{"compound": "Pb3SnTe4", "space_group": "P4/mmm", "method": "G₀W₀@r2SCAN", "least direct gap by G0W0 from r2SCAN [eV]": 0.71, "excess of the least direct gap over the band gap by G0W0 from r2SCAN [eV]": 0.00}
{"compound": "germanium oxide (GeO2)", "space_group": "C2/m", "method": "G₀W₀@r2SCAN", "least direct gap by G0W0 from r2SCAN [eV]": 4.86, "excess of the least direct gap over the band gap by G0W0 from r2SCAN [eV]": 0.01, "experiment": "GeO2 (rutile, P42/mnm): band gap = 4.6 eV"}